Computed values

C10H17N7O2 (P-1)
functional: r²SCAN+rVV10
valence-band hole effective mass at an angle of 5° to c: 1.5 m0
effective mass of holes at 5° to the b-axis: 10 m0
m_h* (⊥ bc plane): 16 m0

MnF4 (I41md)
functional: r²SCAN+U
hole effective mass m_h* in the (001) plane: 7.5 m0
c-axis hole mass m_h,c: 6.9 m0

FrCrMo₂O₈ (P3̄m1)
functional: r²SCAN+U
hole effective mass m_h* in the (001) plane: 3.2 m0

Ni₂(O₃)(SO₄) (Pmn2₁)
functional: r²SCAN+U
c-axis hole mass m_h,c: 4.5 m0
m_h* along a: 5.0 m0
effective mass of holes in the b direction: 35 m0

LaZn₃P₃ (P6₃/mmc)
functional: DFT (r2SCAN)
hole effective mass m_h* in the (001) plane: 0.43 m0
c-axis hole mass m_h,c: 1.0 m0

Li₃Sc₂VO₆ (P1̄)
functional: r²SCAN+U
hole eff. mass (3° from a): 2.5 m0
effective mass of holes at 6° to the b-axis: 30 m0
effective hole mass along a direction tilted 5° from the normal to the a–b plane: 43 m0

Rb₆Si₁₀O₂₃ (Amm2)
functional: DFT (r2SCAN)
m_h* along a: 4.1 m0

Na₅At₄Cl (I4/mmm)
functional: r²SCAN+rVV10
hole effective mass m_h* in the (001) plane: 1.0 m0

Ca₃Sc₂NpN₆ (C2/m)
functional: DFT (r2SCAN)
effective hole mass along the ab-plane normal: 43 m0

K₄Ru(NO₂)₆ (R3̄)
functional: DFT (r2SCAN)
hole effective mass m_h* in the (001) plane: 43 m0

MnSn₅Br₁₂ (C2/m)
functional: r²SCAN+U+rVV10
hole eff. mass (6° from a): 1.5 m0
effective mass of holes in the b direction: 1.9 m0
effective hole mass along a direction tilted 6° from the normal to the a–b plane: 4.6 m0

AsO2 (Pnma)
functional: r²SCAN+rVV10
m_h* along a: 2.2 m0
effective mass of holes in the b direction: 3.5 m0
c-axis hole mass m_h,c: 13 m0